Calculated properties

Formula	Space group	Case	Functional	Remark	Result	experimental value
MoO6Ra2Y	Fm-3m	-	PET-MAD-S 1.6 (machine-learned potential)	-	volume 15.4 Å³/atom	-
InN4ScY2	I4/mmm	-	AM05	-	calculated smallest direct gap 0.502 eV	-
Ag5Sc	P4/mmm	-	DFT-LDA	doubtful: it includes the strain energy of another functional's geometry	formation energy -0.09 eV/atom	-
LaZnIn2	P4/mmm	-	r²SCAN	-	formation energy -0.43 eV/atom	-
BiCaCdK2Sb	I2_12_12_1	-	GGA-PBEsol	-	shear modulus (Hill average) 12.31 GPa; Young's modulus (Hill average) 31.04 GPa; highest zone-centre vibration of the computed cell 202.6 cm⁻¹; energy of mixing from K2CaCdSb2 and K2CaCdBi2 in the P-4m2 structure 1.189 meV/atom; Poisson's ratio (Hill average) 0.261; longitudinal speed of sound in a polycrystal 2.904 km/s	-
scandium orthotantalate (ScTaO4)	C2/c	-3.6% biaxial strain parallel to (001)	PET-OMat-S+D3(BJ) (machine-learned potential)	without LO-TO splitting	highest zone-center phonon 842 cm-1	-
HgS2Se2Zn3	Pmm2	-	PBE0	-	calculated smallest direct gap 2.315 eV	-
O3-nickel(IV) oxide	-	-	PBEsol+DMFT	-	largest lasting moment of a d shell in the paramagnet 0.000 μB; largest instantaneous moment of a d shell 1.190 μB	-
AgAuPtZn	P4mm	-	GGA-PBEsol	-	lowest optical phonon at the zone centre (negative if imaginary) 63.02 cm⁻¹; resistivity from phonons at 300 K (in the basal plane) 3.872 μΩ cm; resistivity from phonons at 300 K (along c) 3.757 μΩ cm; electron-phonon coupling constant λ 0.182; electrons' mean free path at 300 K 28.32 nm	-
cadmium thioindate (CdIn2S4)	I-42m	shear strain of +3% between the [001] and [100] directions	r²SCAN	-	energy relative to the unstrained cell 1.546 meV/atom; shear stress 0.637 GPa	-
CIn2N2O2	P6_3/mmc	-	GGA-PBEsol	-	volume 12.5 Å³/atom	-
hexagonal zinc telluride	P6_3mc	shear strain of +2.25% between the [1-100] and [11-20] directions	BLYP	-	energy relative to the unstrained cell 0.985 meV/atom; shear stress 0.485 GPa	-
Al2Ga3InN6	Cm	-	HSE	-	volume 11.7 Å³/atom	-
LuBiV2O8	I-4m2	-	DFT-LDA	-	transverse speed of sound in a polycrystal 2.700 km/s; elastic Debye temperature 385.1 K	-
AuLaMgP2	P3m1	-	mBJ	-	electron effective mass 0.59 m_e	-
C6N6Na2OsZn	Fm-3m	-	HSE	-	formation energy -0.04 eV/atom	-
TaVPt6	Cmmm	-	PET-OMat-S (machine-learned potential)	-	transverse speed of sound in a polycrystal 2.317 km/s; elastic Debye temperature 310.1 K	-
AsBiCs2LiNa3	Pm	-	GGA-PBEsol	doubtful: two programs disagree under PBEsol; without LO-TO splitting	highest zone-center phonon 278 cm-1	-
Cu4ZnZr	F-43m	-	HSE	-	formation energy -0.14 eV/atom	-
Al2Cd2S2Se3	P-3m1	-	DFT-LDA	-	volume 22.5 Å³/atom	-
Ca2ZnO2I2	C2/m	-	PET-MAD-S 1.6 (machine-learned potential)	without LO-TO splitting	highest zone-center phonon 651 cm-1	-
AlGa2InSb4	P-42m	-	PET-MAD-S 1.6 (machine-learned potential)	-	formation energy -0.23 eV/atom	-
BeBr4Cu2	I-42m	-	GGA-PBEsol	-	formation energy -0.68 eV/atom	-
HfOsP	P-62m	-	r²SCAN	-	density 14.72 g/cm³; mean distance to the nearest neighbour 2.521 Å; lattice constant a 6.381 Å; lattice constant c 3.837 Å; mean distance from the Hf site to its 15 nearest neighbours 2.971 Å	a = 6.417, c = 3.792 Å (ordered Fe2P type)